Br6 Mn1 Ru1 (C2/m), (010) in-plane biaxial strain of -1.6% by rev-vdW-DF2 → net magnetic moment μ 0.68 μB/atom
CuAl2-type diiron boride by LAK → net magnetic moment μ 1.61 μB/atom; vs measured: saturation moment per atom 1.27 μB (CuAl2 type)
Ir1 Mn1 Ni1 Ti1 (P4_2/mmc) by DFT (r2SCAN) → net magnetic moment μ 0.96 μB/atom
NpCo2Ge2 (I4/mmm) by DFT-PBEsol (remark: doubtful) → net magnetic moment μ 0.81 μB/atom
Cu3 Ni1 Pt4 (P4/mmm) by DFT (r2SCAN) → net magnetic moment μ 0.23 μB/atom
AgNi2VS4 (P-42m), -1% biaxial strain in the (001) plane by hybrid DFT (HSE06) → net magnetic moment μ 0.25 μB/atom
Fe1 Mn2 Pd9 (P-3m1) by DFT-PBEsol → net magnetic moment μ 1.11 μB/atom
La2MnIr2 (C2/m) by DFT (r2SCAN) → net magnetic moment μ 0.00 μB/atom
Al2 Fe1 Ir2 Mn1 Nb2 (P-4m2), (001) in-plane biaxial strain of -0.75% by MS1 → net magnetic moment μ 0.12 μB/atom
Co6 Ta1 Ti1 (Pmm2), +2% biaxial (001) strain at constant perpendicular cell length by DFT (r2SCAN) (remark: doubtful) → net magnetic moment μ 0.92 μB/atom
LiTmNiSn (F-43m) by PBEsol+SOC → net magnetic moment μ 0.36 μB/atom
Mn1 O3 Ti1 (R3c), P = 10 GPa by DFT-PBEsol → net magnetic moment μ 0.00 μB/atom
Re1 S3 Se1 W1 (P3m1) by optB86b-vdW → net magnetic moment μ 0.06 μB/atom
Cr1 Li1 Se2 (P-3m1) by PBEsol+SOC → net magnetic moment μ 0.75 μB/atom
Ca2 Cu1 Fe2 (Immm) by WC (remark: not the ground state) → net magnetic moment μ 0.84 μB/atom
Mn1 Ni5 (Imm2), lattice fixed to that of MnPd5 by DFT (r2SCAN) → net magnetic moment μ 0.55 μB/atom
neptunium monophosphide (NpP) (Fm-3m) by r²SCAN-L → net magnetic moment μ 1.90 μB/atom
Co1 F4 Pb1 (C2/m) by DFT (r2SCAN) → net magnetic moment μ 0.50 μB/atom
oxygen (O) (P4_2/mnm), P = 6 GPa by LDA+SOC → net magnetic moment μ 0.97 μB/atom
Ba1 Co2 Ge1 (P6_3/mmc), P = 3 GPa by DFT-PBEsol (remark: doubtful) → net magnetic moment μ 0.33 μB/atom
Hf2MnSe3S3 (Cm) by rVV10 → net magnetic moment μ 0.33 μB/atom
VSnS2Se2 (Pm), +1.5% biaxial strain in the (100) plane by DFT (LDA) → net magnetic moment μ 0.08 μB/atom
Fe6In2N (P4/mmm) by DFT-PBEsol (remark: doubtful) → net magnetic moment μ 1.03 μB/atom
Co2 Rh2 Ru3 (C2/m) by DFT-PBEsol → net magnetic moment μ 0.34 μB/atom